Relaxed structures from a DFT study of As on Zr's site in ZrO2 (P21/c)

They can include metastable forms and reference structures, such as a clean host or a free molecule. Learned potentials proposed many of the starting structures, and made any amorphous part.

A periodic cell (AsO96Zr47, charge -3), relaxed in HSE06:
144
Lattice="-4.2917 -10.4497 -5.2508 4.2917 -10.4497 5.2508 -11.1685 5.2249 5.2802" pbc="T T T"
Zr -3.404 -10.244 -3.731
O -4.954 -9.118 -2.753
O -4.505 -11.799 -2.501
O -4.501 -6.605 -2.491
O -2.591 -14.753 -1.83
O -7.779 -9.563 -1.819
O -2.63 -9.595 -1.834
O -2.659 -4.575 -1.658
Zr -6.065 -10.674 -1.545
Zr -6.021 -5.39 -1.48
Zr -3.818 -13.28 -1.086
Zr -8.948 -8.05 -1.098
Zr -3.817 -8.068 -1.104
O -2.095 -17.373 -0.798
O -7.252 -12.188 -0.82
O -2.098 -12.162 -0.767
O -2.04 -7.054 -0.812
O -12.413 -6.947 -0.786
O -7.252 -6.946 -0.771
O -0.233 -19.622 -0.123
O -5.405 -14.389 -0.122
O -0.186 -14.358 -0.143
O -10.527 -9.177 -0.122
O -5.389 -9.197 -0.135
O -0.216 -9.215 -0.123
O -10.57 -3.964 -0.113
O -0.206 -3.994 -0.101
O -4.945 -11.723 0.122
O -4.869 -6.551 0.131
O -10.08 -6.488 0.129
O -5.628 -4.11 0.093
O -3.072 -13.972 0.781
O -3.047 -8.765 0.804
O -8.203 -8.726 0.794
O -13.369 -3.508 0.826
O -8.282 -3.46 0.848
Zr -1.342 -18.03 1.12
Zr -1.304 -12.856 1.129
Zr -6.496 -12.846 1.106
Zr -11.641 -7.616 1.105
Zr -6.48 -7.603 1.096
Zr -1.351 -7.612 1.119
O -3.039 -3.513 1.068
Zr -11.656 -2.385 1.133
Zr -6.443 -2.418 1.072
Zr -1.415 -2.447 1.086
Zr -4.233 -15.451 1.546
Zr -9.394 -10.221 1.519
Zr -4.248 -10.246 1.533
Zr 0.881 -10.241 1.514
Zr -9.398 -4.994 1.539
Zr -4.275 -4.967 1.524
Zr 0.911 -5 1.545
Zr -4.265 0.238 1.503
Zr 0.928 -15.344 1.6
O -7.69 -11.34 1.823
O -7.691 -6.112 1.848
O -2.532 -6.137 1.843
O -2.511 -0.841 1.76
O -2.602 -16.634 1.861
O -2.66 -11.435 1.867
O -12.842 -6.133 1.85
O -7.704 -0.897 1.868
O -0.917 -14.517 2.389
O -5.839 -14.333 2.505
O -10.957 -9.108 2.508
O -5.823 -9.109 2.503
O -0.645 -9.019 2.509
O -10.974 -3.89 2.528
O -0.637 -3.88 2.524
O -5.818 1.345 2.503
O -0.355 -11.557 2.589
O -5.829 -3.861 2.607
O -10.511 -6.577 2.743
O -5.382 -17.027 2.758
O -10.504 -11.788 2.78
O -5.399 -11.8 2.771
O -5.375 -6.578 2.759
O -0.18 -6.523 2.764
O -10.477 -1.37 2.782
O -5.35 -1.345 2.785
O 1.658 -9.603 3.444
O -8.616 -9.545 3.37
O -3.496 -9.549 3.427
O -8.641 0.902 3.447
O -8.654 -14.78 3.451
O -3.543 -14.811 3.461
As 0.876 -13.281 3.541
O -8.648 -4.351 3.462
O -3.544 -4.409 3.53
Zr -6.932 -15.895 3.734
Zr -6.932 -10.664 3.739
Zr -12.074 -5.465 3.747
Zr -6.909 -5.438 3.745
Zr -1.786 -5.437 3.734
Zr -6.924 -0.233 3.722
Zr -12.054 -10.655 3.772
Zr -1.792 -10.692 3.753
Zr -12.045 -0.279 3.772
Zr 0.479 -8.046 4.144
Zr -9.844 -13.27 4.196
Zr -4.694 -13.291 4.175
Zr -9.808 -8.062 4.153
Zr -4.674 -8.059 4.152
Zr -9.823 -2.85 4.188
Zr -4.689 -2.842 4.173
Zr -9.858 2.395 4.183
O 2.393 -12.363 4.287
O -8.131 -12.16 4.477
O -3.016 -12.182 4.473
O -2.961 -6.957 4.465
O -8.102 -6.941 4.462
O -8.116 -1.72 4.487
O -6.209 -9.18 5.129
O -1.1 -9.094 5.11
O -6.264 -3.96 5.187
O -10.954 -11.679 5.411
O -5.816 -11.709 5.401
O -10.892 -6.512 5.354
O -5.781 -6.493 5.386
O -0.643 -6.463 5.376
O -10.925 -1.289 5.42
O -5.796 -1.271 5.395
O -10.919 3.972 5.389
O -0.814 -11.551 5.457
O -8.905 -8.864 5.925
O 1.235 -8.714 6.033
O -3.91 -8.726 6.067
O -9.075 -3.465 6.095
O -3.938 -3.475 6.091
O -9.058 1.72 6.065
Zr -7.355 -7.622 6.353
Zr -2.193 -7.612 6.35
Zr -7.361 -2.383 6.384
Zr -5.092 -10.233 6.803
Zr -5.115 -5 6.8
O -8.525 -11.36 7.128
O -8.518 -6.085 7.057
O -3.399 -6.097 7.081
O -8.533 -0.876 7.12
O -6.683 -9.114 7.787
O -6.683 -3.874 7.795
O -6.191 -6.565 8.006
Zr -7.764 -5.442 8.985

A periodic cell (AsO96Zr47, charge -1), relaxed in HSE06:
144
Lattice="-4.2917 -10.4497 -5.2508 4.2917 -10.4497 5.2508 -11.1685 5.2249 5.2802" pbc="T T T"
Zr -3.371 -10.209 -3.717
O -4.95 -9.111 -2.747
O -4.482 -11.783 -2.482
O -4.488 -6.579 -2.491
O -2.608 -14.769 -1.835
O -7.766 -9.552 -1.824
O -2.608 -9.549 -1.838
O -2.59 -4.302 -1.809
Zr -6.07 -10.672 -1.514
Zr -6.027 -5.392 -1.507
Zr -3.803 -13.284 -1.067
Zr -8.95 -8.05 -1.094
Zr -3.819 -8.06 -1.092
As -3.425 -2.93 -0.965
O -2.099 -17.39 -0.796
O -7.269 -12.153 -0.775
O -2.109 -12.15 -0.768
O -12.413 -6.932 -0.77
O -7.248 -6.932 -0.775
O -2.097 -6.938 -0.787
O -0.207 -14.4 -0.171
O -0.22 -19.629 -0.128
O -5.394 -14.399 -0.121
O -10.524 -9.175 -0.119
O -5.384 -9.192 -0.121
O -0.229 -9.197 -0.121
O -10.556 -3.953 -0.108
O -0.199 -3.971 -0.11
O -5.521 -4.081 0.042
O -4.943 -11.724 0.135
O -10.074 -6.487 0.131
O -4.89 -6.547 0.136
O -2.992 -3.556 0.715
O -3.064 -13.97 0.79
O -3.037 -8.756 0.791
O -8.2 -8.737 0.801
O -13.355 -3.5 0.819
O -8.246 -3.485 0.828
Zr -1.357 -18.057 1.116
Zr -6.495 -12.842 1.113
Zr -1.321 -12.842 1.132
Zr -11.635 -7.613 1.112
Zr -6.496 -7.611 1.1
Zr -1.35 -7.606 1.112
Zr -11.65 -2.375 1.137
Zr -6.466 -2.403 1.088
Zr -1.258 -2.376 1.156
Zr -4.24 -15.455 1.539
Zr 0.865 -15.439 1.515
Zr 0.868 -10.261 1.528
Zr -9.399 -10.227 1.535
Zr -4.244 -10.235 1.546
Zr -9.398 -4.994 1.539
Zr -4.31 -5.023 1.542
Zr 0.92 -5.005 1.531
Zr -4.265 0.231 1.52
O -2.549 -6.126 1.844
O -2.529 -0.923 1.817
O -2.573 -16.613 1.85
O -7.703 -11.358 1.854
O -2.638 -11.421 1.872
O -12.84 -6.125 1.862
O -7.689 -6.12 1.858
O -7.7 -0.903 1.87
O -0.761 -14.461 2.362
O -5.82 -14.335 2.512
O -10.959 -9.11 2.503
O -5.818 -9.1 2.518
O -0.649 -9.047 2.509
O -10.964 -3.879 2.528
O -0.643 -3.866 2.512
O -5.81 1.344 2.505
O -0.294 -11.655 2.591
O -5.825 -3.875 2.583
O -5.368 -17.022 2.758
O -10.514 -11.801 2.777
O -5.387 -11.795 2.774
O -10.509 -6.574 2.75
O -5.356 -6.555 2.759
O -0.203 -6.529 2.755
O -10.503 -1.347 2.785
O -5.354 -1.346 2.785
O -8.637 -14.767 3.435
O -3.496 -14.784 3.435
O -8.633 -9.555 3.425
O 1.66 -9.595 3.443
O -3.472 -9.54 3.425
O -3.46 -4.277 3.373
O -8.627 0.905 3.44
O -8.645 -4.347 3.457
Zr -6.92 -15.892 3.739
Zr -6.93 -10.668 3.746
Zr -1.75 -10.711 3.731
Zr -1.781 -5.437 3.727
Zr -6.919 -0.231 3.737
Zr -12.072 -10.67 3.752
Zr -12.069 -5.456 3.75
Zr -6.929 -5.446 3.756
Zr -12.039 -0.247 3.765
Zr 0.469 -8.053 4.146
Zr -9.83 -13.279 4.182
Zr -4.681 -13.285 4.17
Zr -9.829 -8.055 4.16
Zr -4.672 -8.069 4.162
Zr -9.824 -2.85 4.193
Zr -4.687 -2.832 4.171
Zr -9.823 2.388 4.175
O 2.323 -12.296 4.435
O -2.993 -12.175 4.477
O -8.134 -12.149 4.499
O -8.109 -6.956 4.48
O -2.988 -6.905 4.478
O -8.12 -1.719 4.487
O -6.238 -9.178 5.145
O -1.094 -9.121 5.117
O -6.251 -3.958 5.174
O -10.952 -11.712 5.41
O -5.804 -11.712 5.404
O -10.916 -6.511 5.351
O -5.792 -6.494 5.397
O -0.638 -6.482 5.375
O -10.935 -1.279 5.409
O -5.795 -1.271 5.4
O -10.928 3.965 5.427
O -0.756 -11.598 5.45
O 1.246 -8.744 6.034
O -3.907 -3.526 6.047
O -9.068 -8.738 6.069
O -3.906 -8.734 6.051
O -9.072 -3.49 6.084
O -9.056 1.722 6.069
Zr -7.362 -7.623 6.376
Zr -2.191 -7.612 6.353
Zr -7.365 -2.398 6.375
Zr -5.089 -10.231 6.797
Zr -5.107 -5.01 6.798
O -8.557 -11.343 7.145
O -8.54 -6.111 7.104
O -3.404 -6.124 7.106
O -8.543 -0.887 7.108
O -6.664 -9.111 7.781
O -6.685 -3.894 7.79
O -6.214 -6.568 8.03
Zr -7.773 -5.42 8.982

A periodic cell (AsO96Zr47, charge +1), relaxed in HSE06:
144
Lattice="-4.2917 -10.4497 -5.2508 4.2917 -10.4497 5.2508 -11.1685 5.2249 5.2802" pbc="T T T"
Zr -3.378 -10.212 -3.723
O -4.946 -9.131 -2.75
O -4.477 -11.793 -2.484
O -4.501 -6.616 -2.505
O -2.627 -14.788 -1.845
O -7.751 -9.538 -1.822
O -2.608 -9.528 -1.834
O -2.843 -4.095 -1.779
Zr -6.04 -5.426 -1.585
Zr -6.048 -10.662 -1.495
Zr -3.818 -13.296 -1.089
Zr -3.818 -8.06 -1.101
Zr -8.953 -8.044 -1.084
O -2.122 -17.392 -0.788
O -7.255 -12.151 -0.758
O -2.108 -12.18 -0.778
O -7.265 -6.92 -0.761
O -12.441 -6.914 -0.749
O -2.144 -6.877 -0.747
O -5.175 -3.799 -0.341
O -0.2 -14.381 -0.21
O -0.213 -19.624 -0.14
O -5.4 -14.421 -0.121
O -10.53 -9.167 -0.113
O -5.353 -9.163 -0.11
O -0.218 -9.152 -0.141
O -10.531 -3.938 -0.095
O -0.256 -3.932 -0.124
O -4.956 -6.428 0.124
O -4.913 -11.718 0.154
O -10.096 -6.488 0.158
O -3.074 -3.427 0.735
O -3.092 -13.975 0.775
O -8.182 -8.75 0.792
O -3.026 -8.745 0.804
O -8.145 -3.56 0.774
O -13.361 -3.489 0.827
Zr -1.347 -18.072 1.101
Zr -1.348 -12.942 1.116
Zr -6.487 -12.843 1.123
Zr -11.652 -7.608 1.129
Zr -6.494 -7.604 1.103
Zr -1.327 -7.634 1.106
Zr -6.489 -2.368 1.119
Zr -1.295 -2.371 1.154
Zr -11.678 -2.346 1.155
Zr -4.267 -15.476 1.541
Zr 0.846 -15.417 1.489
Zr -9.388 -10.218 1.535
Zr 0.971 -10.199 1.483
Zr -9.403 -4.99 1.548
Zr -4.223 -5.023 1.511
Zr 0.913 -5.006 1.521
Zr -4.198 -10.241 1.562
Zr -4.22 0.222 1.556
O -2.529 -6.111 1.834
O -2.617 -16.672 1.868
O -7.691 -11.371 1.879
O -2.429 -11.371 1.884
O -7.713 -6.152 1.878
O -12.857 -6.122 1.879
O -7.702 -0.916 1.871
O -2.521 -0.915 1.882
O -0.871 -14.606 2.22
O -5.786 -3.903 2.421
O -5.82 -14.338 2.523
O -0.62 -9.203 2.499
O -10.951 -9.107 2.493
O -5.77 -9.117 2.512
O -10.956 -3.852 2.52
O -0.664 -3.889 2.5
O -5.798 1.341 2.514
O -5.343 -6.565 2.749
O -5.384 -17.014 2.775
O -10.513 -11.801 2.764
O -5.34 -11.798 2.782
O -0.224 -6.612 2.75
O -10.53 -6.55 2.802
O -10.559 -1.302 2.803
O -5.367 -1.345 2.776
O -0.17 -12.223 3.012
O -8.632 -14.751 3.427
O -3.474 -14.76 3.404
O -3.439 -9.58 3.442
O 1.691 -9.557 3.396
O -8.606 -9.521 3.411
O -8.613 -4.291 3.413
O -3.457 -4.304 3.381
O -8.632 0.918 3.427
Zr -12.082 -10.682 3.738
Zr -6.916 -10.672 3.746
Zr -6.919 -5.452 3.729
Zr -1.771 -5.461 3.74
Zr -6.934 -15.889 3.754
Zr -1.731 -10.741 3.77
Zr -12.093 -5.46 3.786
Zr -12.113 -0.187 3.788
Zr -6.917 -0.21 3.752
Zr -9.831 -2.815 4.149
Zr -9.829 -13.276 4.172
Zr -4.677 -13.3 4.175
Zr -9.812 -8.055 4.156
Zr -4.663 -8.077 4.156
Zr 0.474 -8.085 4.163
Zr -4.652 -2.833 4.152
Zr -9.831 2.391 4.166
As 0.602 -13.224 4.359
O 2.067 -12.179 4.496
O -8.148 -12.115 4.531
O -2.974 -12.138 4.525
O -8.132 -6.898 4.506
O -2.973 -6.938 4.472
O -8.13 -1.687 4.494
O -6.239 -9.177 5.145
O -1.083 -9.218 5.144
O -6.228 -3.943 5.107
O -0.541 -11.76 5.424
O -10.968 -11.701 5.394
O -5.8 -11.72 5.423
O -5.787 -6.496 5.386
O -0.645 -6.522 5.386
O -10.961 -1.25 5.397
O -5.784 -1.263 5.392
O -11.018 3.966 5.393
O -10.963 -6.486 5.485
O 1.268 -8.784 6.018
O -9.059 -8.744 6.046
O -9.046 -3.522 6.033
O -3.903 -3.524 6.038
O -3.909 -8.747 6.051
O -9.082 1.715 6.061
Zr -7.357 -7.62 6.368
Zr -2.208 -7.626 6.374
Zr -7.332 -2.38 6.359
Zr -5.114 -10.22 6.801
Zr -5.103 -5.007 6.783
O -8.55 -6.138 7.134
O -3.411 -6.135 7.114
O -8.559 -0.914 7.108
O -8.608 -11.296 7.209
O -6.695 -9.103 7.785
O -6.688 -3.9 7.762
O -6.223 -6.566 8.029
Zr -7.789 -5.435 8.986

A periodic cell (AsO96Zr47, net moment 1 μB), relaxed in HSE06:
144
Lattice="-4.2917 -10.4497 -5.2508 4.2917 -10.4497 5.2508 -11.1685 5.2249 5.2802" pbc="T T T"
Zr -3.372 -10.201 -3.722
O -4.95 -9.114 -2.75
O -4.471 -11.779 -2.483
O -4.494 -6.586 -2.501
O -2.616 -14.777 -1.837
O -7.764 -9.551 -1.825
O -2.609 -9.534 -1.842
O -2.704 -4.269 -1.753
Zr -6.029 -5.413 -1.551
Zr -6.067 -10.668 -1.508
Zr -3.8 -13.284 -1.065
Zr -8.956 -8.05 -1.097
Zr -3.819 -8.061 -1.095
As -3.495 -2.964 -0.851
O -2.104 -17.395 -0.8
O -7.267 -12.157 -0.773
O -2.107 -12.152 -0.777
O -12.423 -6.928 -0.769
O -7.256 -6.93 -0.782
O -2.115 -6.915 -0.774
O -0.21 -14.396 -0.181
O -0.217 -19.623 -0.136
O -5.394 -14.407 -0.115
O -10.534 -9.174 -0.119
O -5.379 -9.181 -0.12
O -0.237 -9.187 -0.123
O -5.268 -3.956 -0.127
O -0.226 -3.955 -0.113
O -10.538 -3.944 -0.101
O -4.94 -11.721 0.139
O -10.082 -6.486 0.132
O -4.932 -6.504 0.133
O -3.066 -13.965 0.789
O -8.202 -8.744 0.794
O -3.045 -8.739 0.793
O -13.358 -3.489 0.822
O -8.177 -3.531 0.791
O -2.996 -3.517 0.767
Zr -1.352 -18.066 1.103
Zr -6.495 -12.842 1.117
Zr -1.32 -12.85 1.127
Zr -11.642 -7.611 1.113
Zr -6.506 -7.62 1.097
Zr -1.342 -7.618 1.109
Zr -11.66 -2.361 1.144
Zr -6.466 -2.372 1.093
Zr -1.243 -2.361 1.175
Zr -4.245 -15.454 1.536
Zr 0.848 -15.432 1.497
Zr 0.873 -10.27 1.53
Zr -9.402 -10.23 1.534
Zr -9.396 -4.992 1.535
Zr 0.917 -5.005 1.531
Zr -4.248 0.228 1.525
Zr -4.237 -10.233 1.551
Zr -4.285 -5.058 1.556
O -2.569 -16.614 1.845
O -2.542 -6.118 1.844
O -2.52 -0.918 1.837
O -7.703 -11.363 1.861
O -2.588 -11.392 1.86
O -12.848 -6.119 1.857
O -7.694 -6.134 1.859
O -7.694 -0.909 1.862
O -0.77 -14.465 2.343
O -5.814 -14.335 2.518
O -10.962 -9.111 2.498
O -5.814 -9.104 2.518
O -0.65 -9.083 2.506
O -10.959 -3.872 2.524
O -5.813 -3.893 2.5
O -0.649 -3.867 2.517
O -5.807 1.34 2.507
O -0.246 -11.743 2.657
O -5.369 -17.019 2.758
O -10.517 -11.807 2.769
O -5.374 -11.794 2.776
O -10.515 -6.569 2.753
O -5.349 -6.562 2.757
O -0.209 -6.55 2.752
O -10.522 -1.336 2.794
O -5.358 -1.349 2.777
O -8.635 -14.762 3.432
O -3.476 -14.775 3.421
O 1.664 -9.586 3.434
O -8.631 -9.548 3.423
O -3.465 -9.548 3.425
O -8.634 -4.332 3.436
O -3.465 -4.299 3.388
O -8.634 0.901 3.437
Zr -6.922 -15.889 3.741
Zr -12.077 -10.673 3.744
Zr -6.928 -10.668 3.745
Zr -1.73 -10.718 3.728
Zr -12.075 -5.454 3.75
Zr -6.931 -5.453 3.746
Zr -1.773 -5.444 3.74
Zr -6.918 -0.228 3.744
Zr -12.051 -0.236 3.778
Zr 0.469 -8.059 4.15
Zr -9.828 -13.278 4.174
Zr -4.672 -13.288 4.169
Zr -9.829 -8.056 4.155
Zr -4.665 -8.078 4.163
Zr -9.826 -2.851 4.187
Zr -4.677 -2.835 4.161
Zr -9.824 2.386 4.168
O 2.194 -12.271 4.463
O -2.975 -12.163 4.484
O -8.138 -12.136 4.513
O -8.117 -6.944 4.485
O -2.98 -6.918 4.477
O -8.126 -1.715 4.485
O -6.24 -9.182 5.15
O -1.089 -9.151 5.125
O -6.244 -3.955 5.141
O -10.956 -11.705 5.402
O -5.797 -11.718 5.413
O -0.674 -11.651 5.43
O -10.927 -6.502 5.365
O -5.793 -6.496 5.394
O -0.636 -6.493 5.377
O -10.944 -1.269 5.402
O -5.796 -1.271 5.393
O -10.977 3.971 5.401
O 1.251 -8.749 6.033
O -3.91 -3.524 6.045
O -9.074 -8.736 6.073
O -3.908 -8.739 6.055
O -9.072 -3.51 6.073
O -9.074 1.728 6.068
Zr -7.362 -7.624 6.373
Zr -2.194 -7.618 6.358
Zr -7.367 -2.401 6.366
Zr -5.1 -10.228 6.797
Zr -5.104 -5.012 6.789
O -8.544 -6.119 7.114
O -3.404 -6.126 7.107
O -8.55 -0.893 7.101
O -8.574 -11.312 7.173
O -6.682 -9.113 7.786
O -6.691 -3.906 7.779
O -6.222 -6.573 8.027
Zr -7.786 -5.42 8.972
